DFT results

Pb2HgH6 [I4/mmm] by rev-vdW-DF2 => volume per atom 12.9 Å3/atom